Calculated properties

hybrid DFT (HSE06) gives a neutral W vacancy (next to 4 Ta and 4 W) in Ta2W3 (space group R-3m) (35-atom cell, Ta-rich) (remark: doubtful: it includes the strain energy of another functional's geometry) a defect formation enthalpy ΔH$_f$ of 4.5 eV.
hybrid DFT (HSE06) predicts that neutral aluminum on the titanium site (AlTi) (next to 1 Ag, 5 Al, 6 Cu and 4 Ti) in orthorhombic Al$_4$Cu$_3$AgTi$_4$ (space group No. 38) (36-atom cell, from the pure elements) (remark: doubtful: it includes the strain energy of another functional's geometry) has a defect formation enthalpy ΔH$_f$ of 0.8 eV.
DFT (r2SCAN) predicts that neutral platinum on the palladium site (PtPd) (5-fold site) in tetragonal Al$_4$Pd$_3$PtCa$_2$ (space group No. 115) (30-atom cell, from the pure elements) has a defect formation enthalpy ΔH$_f$ of -0.9 eV.
DFT (PBEsol) gives a neutral vacant oxygen site (VO) (next to 2 Ta) in cubic BiTa$_3$K$_4$O$_{12}$ (space group No. 229) (40-atom cell, from the pure elements) (remark: doubtful: the cell's symmetry or starting geometry may have kept it from a lower structure) a defect formation enthalpy ΔH$_f$ of 3.4 eV.
PET-MAD-S 1.6 (machine-learned potential) predicts that neutral germanium on the palladium site (GePd) in cubic PdGeTe (space group No. 198) (24-atom cell, from the pure elements) has a defect formation enthalpy ΔH$_f$ of 1.5 eV.
optB88-vdW gives a neutral vacant scandium site (VSc) in C14 Laves phase Tc$_2$Sc (36-atom cell, Sc-rich) (remark: doubtful: it includes the strain energy of another functional's geometry) a defect formation enthalpy ΔH$_f$ of 4.2 eV.
hybrid DFT (HSE06) gives a neutral Li interstitial in MgHgZn4S6 (space group P3m1) (36-atom cell, from the pure elements) (remark: doubtful: it includes the strain energy of another functional's geometry) a defect formation enthalpy ΔH$_f$ of 0.6 eV.
hybrid DFT (HSE06) gives a neutral Sn-on-Se antisite in AgCu2SnSe4 (space group I-42m) (32-atom cell, from the pure elements) (remark: doubtful: it includes the strain energy of another functional's geometry) a defect formation enthalpy ΔH$_f$ of 0.6 eV.
r²SCAN+D3(BJ) predicts that a neutral Ti-on-Al antisite in Ti5Ru4Al (space group P4/mmm) (40-atom cell, from the pure elements) (remark: doubtful: it includes the strain energy of another functional's geometry) has a defect formation enthalpy ΔH$_f$ of 0.1 eV.
MS-PBEl gives a neutral carbon interstitial defect (C$_\text{i}$) in orthorhombic Au$_3$Ba$_2$Si (space group No. 25) (24-atom cell, from the pure elements) (remark: doubtful: it includes the strain energy of another functional's geometry) a defect formation enthalpy ΔH$_f$ of 0.5 eV.
PET-OMat-S (machine-learned potential) predicts that a neutral P vacancy in In4N3P (space group P3m1) (32-atom cell, from the pure elements) has a defect formation enthalpy ΔH$_f$ of 0.0 eV.
DFT (LDA) predicts that neutral aluminum on the silver site (AlAg) (next to 5 Ag, 5 Al and 2 Y) in monoclinic Al$_5$Ag$_7$Y (space group No. 5) (26-atom cell, from the pure elements) (remark: doubtful: it includes the strain energy of another functional's geometry) has a defect formation enthalpy ΔH$_f$ of 0.3 eV.
rVV10 gives a neutral vacant selenium site (Va$_\text{Se}$) (site 2 of 4) in orthorhombic VMo$_3$Se$_8$ (space group No. 25) (24-atom cell, from the pure elements) a defect formation enthalpy ΔH$_f$ of 2.6 eV.
DFT (r2SCAN) predicts that a neutral vacant boron site (VB) (site 3 of 5) in monoclinic InB$_5$N$_4$As$_2$ (space group No. 8) (36-atom cell, from the pure elements) has a defect formation enthalpy ΔH$_f$ of -0.6 eV.
DFT (PBEsol) gives a neutral vacant lanthanum site (VLa) (14-fold site) in trigonal Sn$_3$Co$_2$La$_9$ (space group No. 164) (28-atom cell, from the pure elements) a defect formation enthalpy ΔH$_f$ of 2.2 eV.
PET-OMAD-S (machine-learned potential) gives neutral rhodium on the copper site (RhCu) in tetragonal Zn$_3$CuRh$_4$ (space group No. 139) (32-atom cell, from the pure elements) a defect formation enthalpy ΔH$_f$ of 0.1 eV.
MACE-MPA-0 (machine-learned potential) predicts that neutral cobalt on the iridium site (CoIr) (site 1 of 3) in monoclinic Co$_3$Ir$_3$Mo$_2$ (space group No. 6) (32-atom cell, from the pure elements) has a defect formation enthalpy ΔH$_f$ of 0.6 eV.
DFT (PBEsol) predicts that the neutral aluminum self-interstitial (Al$_\text{i}$) in cubic AlV$_4$Se$_8$ (space group No. 216) (26-atom cell, from the pure elements) has a defect formation enthalpy ΔH$_f$ of 1.0 eV.
DFT (r2SCAN) predicts that a neutral carbon interstitial defect (C$_\text{i}$) in tetragonal GaInMg$_2$Ba (space group No. 107) (25-atom cell, from the pure elements) has a defect formation enthalpy ΔH$_f$ of 1.9 eV.
DFT (PBEsol) predicts that neutral zirconium on the zinc site (ZrZn) in rhombohedral Zn$_3$RuZr$_2$ (space group No. 166) (24-atom cell, from the pure elements) has a defect formation enthalpy ΔH$_f$ of 0.6 eV.
MACE-MPA-0 (machine-learned potential) gives a neutral Zn interstitial in Ca2Pt4ZnSn3 (space group P-4m2) (30-atom cell, from the pure elements) a defect formation enthalpy ΔH$_f$ of 0.9 eV.
WC predicts that a neutral vacant yttrium site (VY) in tetragonal CoRuY$_2$Si$_2$ (space group No. 115) (24-atom cell, from the pure elements) (remark: doubtful: it includes the strain energy of another functional's geometry) has a defect formation enthalpy ΔH$_f$ of 3.8 eV.
DFT (r2SCAN) gives a neutral vacant iron site (VFe) (9-fold site) in rhombohedral Co$_5$Fe$_{12}$Ce$_2$ (space group No. 166) (38-atom cell, from the pure elements) (remark: doubtful) a defect formation enthalpy ΔH$_f$ of 1.8 eV.
HSE06+D3(BJ) predicts that a neutral vacant rubidium site (VRb) in tetragonal RbO$_8$ (space group No. 123) (36-atom cell, O-rich) (remark: doubtful: it includes the strain energy of another functional's geometry) has a defect formation enthalpy ΔH$_f$ of 3.3 eV.